Computed values

transition-state theory on rev-vdW-DF2//r2SCAN+rVV10 run on a-HfO₂ slab with 6.7 surface OH per nm², reaction O-H* + HfCp2Cl2 → O-Hf(C5H5)2Cl* + HCl (HfCp2Cl2 = dichlorobis(cyclopentadienyl)hafnium) at a full inhibitor layer of aniline (bound by aniline + OH* → C6H6N* + H2O; 4.2 per nm²), less one molecule per cell,, 10 Pa gas pressure, 1.19 nm² cell (remark: not checked against measurements; a surface atom is drawn up, over an unknown barrier; from a constrained structure, not a true saddle; one patch of a glass that a learned potential made; with estimated vibrations) finished: log10 of the net rate per site in s⁻¹ at 150 °C, for this reaction in the absence of competing ones = -17.0, log10 of the net rate per site in s⁻¹ at 250 °C, for this reaction in the absence of competing ones = -13.5, log10 of the net rate per site in s⁻¹ at 350 °C, for this reaction in the absence of competing ones = -11.1